First-principles data

HISS run on As dangling bond (backed by one Al, one Ga and one In) with added Br near the interface of Al2O3 on As-terminated In0.5Ga0.5As(001), 0.8 Å from interface 2 on the In0.5Ga0.5As side, bottom As-terminated In0.5Ga0.5As(001) surface in contact with Al2O3 (remark: one site in one model; one charge is only metastable; a lower structure may be missing; the passivant doesn't stay bonded at the defect; includes a wider rearrangement of the stack; the defect moves or rebonds away from this site; the same calculation in HSE06 missed its lab check) finished: transition level above valence band of In0.5Ga0.5As (-1/-2) = 1.09 eV